Computed values

- rutile SnO2, Al_Sn center, charge +1, spin 1, about C1 symmetry, nucleus: Sn with 6 O at 2.02 to 2.24 Å, 2.24 Å from the atom with the most spin: r2SCAN on HSE06 geometries (remark: the isotropic part lacks core polarization) isotropic ¹¹⁹Sn hyperfine coupling a 55.8 MHz, axial ¹¹⁹Sn hyperfine coupling b (A∥ = a + 2b) 2.81 MHz